Y3TaO7 [P-1, #2], Cl on the O site (site 1 of 7), 1 in every 28 substituted | PBEsol | net spin magnetisation per cell: 1 Bohr magnetons | largest local magnetic moment (spin contribution): 0.289 Bohr magnetons
Fe2Co3Ge [P-3m1], (10-10) surface, 3.4 Å film | PBEsol | workfunction: 4.48 eV
MgZrIrCo [F-43m, #216], Ni on the Co site, 1 in every 8 substituted | HSE06 (remark: doubtful) | net spin magnetisation per cell: 1.724 Bohr magnetons
rhombohedral BiI3 | PBEsol+D3 (remark: doubtful: it includes the strain energy of another functional's geometry) | formation energy from the elements: -0.81 eV/atom; vs expt.: formation enthalpy = -36 kcal/mol, or -0.39 eV/atom (AsI3 type, 298 K)
SnGe3S2Se2 [Cm], neutral Ge-on-Sn antisite (3-fold site), 32-atom cell, from the pure elements | r2SCAN+rVV10 | formation enthalpy: 0.57 eV
LaRhP(11-20) [P6_3/mmc, #194], 6.1 Å slab | PBEsol | γ_surf: 1.51 J m⁻²
Nb3WSeTe7 [Cm, #8], neutral Te self-interstitial, simulation box of 36 atoms | HSE06 | DOS within ~0.4 eV of E_F: 0.468 states/eV per atom
PtAgO2(110) [C2/m, #12], 8.8 Å slab | HSE06 | ionisation energy: 6.29 eV